Computed values

* O2Ti(B), +3% isotropic strain within the (001) plane: LDA (remark: doubtful) CBM effective mass 2.78 m₀; vs experiment: unstrained TiO2 (anatase, I41/amd): electron mass 1 m_e (smallest effective mass, slightly oxygen-deficient)
* InN2OTa (space group C2/m), under 6 GPa: PBEsol (remark: doubtful) CBM effective mass 0.37 m₀
* WMo3S3Se5 (space group P3m1), -3% biaxial strain in the (0001) plane: GFN1-xTB (tight binding) (remark: doubtful: it relaxed to a cell whose proportions differ from the given one's by over 8%) CBM effective mass 0.81 m₀
* O6PbSrZr2 (space group Pmm2): PBEsol (remark: doubtful) CBM effective mass 1.19 m₀